Calculated properties

| Formula | System | Method | Remark | Result |
|---|---|---|---|---|
| F_O in amorphous In-Ga-Zn-O (In:Ga:Zn = 1:3:2) | O site, d(Ga–O) = 1.85, 1.87, 1.89 Å in the defect-free cell | r2SCAN | a learned potential made the glass; not checked against measurements; one site in one model; one of its charges may have a lower form; the ion has left its site, so it's more like an interstitial near a neutral vacancy | E_CBM - E(1+/1-) -0.38 eV |
| Zr_B defect in a freestanding h-BN monolayer | - | dielectric-dependent range-separated hybrid r²SCAN | the electrons may not be bound; the conduction band edge is a weakly bound state; such values missed their lab check | E_CBM - E(0/1-) 1.14 eV |
| 2H-moly disulfide | interstitial W (W(i)) | DD-RSH-CAM | a lower state may be missing; spin-orbit coupling matters here, and is left out; less sure for a partly filled d or f shell; a charge may not be stable; this method missed its lab check | E_CBM - E(1-/2-) 0.06 eV |
| H interstitial in amorphous In-Ti-O (In:Ti = 5:1) | model 5 (155 atoms/cell) | r2SCAN | a learned potential made the glass; not checked against measurements; the RPA puts such levels lower in energy | +1/-1 charge-state transition level measured downward from the CBM (each charge at its preferred site, non-hydride configurations excluded at -1) -1.03 eV; depth of the thermodynamic transition level ε(+1/-1) below the CBM, using the most stable site for each charge -0.68 eV |
| O vacancy holding one H in amorphous In-Al oxide (In:Al = 2:1) | mean value over the sites | HISS | a learned potential made the glass; not checked against measurements; some of its traps are shallow in r2SCAN, and may ionise in a larger cell; at some sites another trap is over 1 eV lower | E_CBM - E(1+/1-) -0.37 eV; energy separation EC − ET for the +1/-1 transition, each charge state having made any downhill hop -0.47 eV |
| O interstitial in amorphous Ga-Zn-O (Ga:Zn = 1:2) | at a site where it rests at charge 0 as a peroxide ion, with O bonded to Zn at 1.97 Å, Ga at 2.21 Å, Zn at 2.24 Å, and O bonded to Zn at 1.93 Å, Zn at 2.00 Å | HSE06 | a learned potential made the glass; not checked against measurements, and a related check on crystals missed; the RPA puts such levels lower in energy; one site in one model; includes a lasting rearrangement of the glass | E_CBM - E(0/2-) 1.54 eV |